Si, complex of substitutional boron and the cobalt interstitial, charge 0, spin 1, about C3v symmetry, nucleus: Si with 4 Si at 2.35 to 2.36 Å, 4.54 Å from the atom with the most spin, mean of 3 alike by PBEsol on HSE06 geometries -> net spin within the atom's Voronoi cell 0.009 electrons